Simulation summary

compound	space group	case	theory	remark	result
Sn6AuPdSb2	-	thin (100)-oriented layer, ~12 Å thick, indexed on the ordered crystal's axes	DFT (r2SCAN)	-	N(E) within ~0.2 eV of E_F 0.393 states/eV per atom
Co2Rh	No. 129	-	DFT (LDA)	-	N(E) within ~0.2 eV of E_F 1.381 states/eV per atom; spin polarization P close to the Fermi level -21.29 %; maximum site-projected spin moment 1.576 μ_B
Mg5TiIr6	-	(001) film, about 13 Å thick ({110} on the underlying cubic axes), with Cd for the outermost Mg	DFT (PBEsol)	-	N(E) within ~0.2 eV of E_F 0.517 states/eV per atom
(100) Rh3MnSc2 surface	No. 65	slab thickness = 4.4 Å	DFT (r2SCAN)	-	N(E) within ~0.2 eV of E_F 0.492 states/eV per atom; spin polarization P close to the Fermi level -8.43 %; maximum site-projected spin moment 4.264 μ_B
U2N2Te	No. 139	-	mBEEF	-	N(E) within ~0.2 eV of E_F 1.079 states/eV per atom; spin polarization P close to the Fermi level 100 %; maximum site-projected spin moment 1.987 μ_B
Mg4PtCu	I422	(100) surface, 12.8 Å film	hybrid DFT (HSE06)	doubtful	N(E) within ~0.2 eV of E_F 0.273 states/eV per atom
(100) Ni5RhTi6 surface	No. 12	slab thickness = 6.4 Å	BEEF-vdW	-	N(E) within ~0.2 eV of E_F 1.313 states/eV per atom
Pd2Te2SeS	No. 156	two-dimensional crystal, 1-layer	rev-vdW-DF2	-	N(E) within ~0.2 eV of E_F 0.413 states/eV per atom
PuRh3	Pm-3m	-	SCAN+rVV10	-	N(E) within ~0.2 eV of E_F 4.552 states/eV per atom; average Fermi velocity 0.889 10⁵ m/s
Ti2TaHfSe8	No. 8	two-dimensional crystal, 2-layer slab	HSE06+D3(BJ)	-	N(E) within ~0.2 eV of E_F 0.281 states/eV per atom
CuPdSrAsSb	No. 129	-	hybrid DFT (HSE06)	-	N(E) within ~0.2 eV of E_F 0.299 states/eV per atom
(11-20) AgAu2RhSc4 surface	No. 166	slab thickness = 9.4 Å	hybrid DFT (HSE06)	-	N(E) within ~0.2 eV of E_F 0.635 states/eV per atom
Zn3Ni2Rh	No. 123	-	AM05	-	N(E) within ~0.2 eV of E_F 0.350 states/eV per atom
(110) Zn2NbMg surface	No. 123	slab thickness = 4.1 Å	DFT (PBEsol)	doubtful	N(E) within ~0.2 eV of E_F 0.696 states/eV per atom
Nb5In2	C2/m	(001) surface, 14.7 Å film	WC	-	N(E) within ~0.2 eV of E_F 0.982 states/eV per atom
(10-10) CuNi3Y2 surface	No. 194	slab thickness = 4.4 Å	hybrid DFT (HSE06)	-	N(E) within ~0.2 eV of E_F 0.622 states/eV per atom
AuNi	-	thin (001)-oriented layer, approx. thickness 14 Å, Cu instead of the outermost Au	optB86b-vdW	-	N(E) within ~0.2 eV of E_F 0.955 states/eV per atom; spin polarization P close to the Fermi level -51.78 %; maximum site-projected spin moment 0.408 μ_B
CaZn2Si2	I4/mmm	(100) surface, 8.3 Å film	vdW-DF3-opt2	doubtful	N(E) within ~0.2 eV of E_F 0.311 states/eV per atom
In2Ag3Au2	No. 12	-	OFR2	-	N(E) within ~0.2 eV of E_F 0.278 states/eV per atom
Ag2Cu2In	R-3m	(10-11) surface, 10.0 Å film	r2SCAN+D4	-	N(E) within ~0.2 eV of E_F 0.279 states/eV per atom
AlAu6MgBa2	-	thin (11-20)-oriented layer, ~10 Å thick, indexed on the ordered crystal's axes, outermost Au replaced by Cu	DFT (PBEsol)	-	N(E) within ~0.2 eV of E_F 0.458 states/eV per atom
IrLaMgGe2	No. 119	-	optB86b-vdW	-	N(E) within ~0.2 eV of E_F 0.486 states/eV per atom
Co4ZnGa3	R-3m	(10-10) surface, 3.5 Å film	DFT (PBEsol)	-	N(E) within ~0.2 eV of E_F 0.998 states/eV per atom; spin polarization P close to the Fermi level -44.04 %; maximum site-projected spin moment 1.640 μ_B
(100) Pd2Ca3 surface	No. 127	slab thickness = 15.4 Å	vdW-DF-C09	doubtful	N(E) within ~0.2 eV of E_F 0.430 states/eV per atom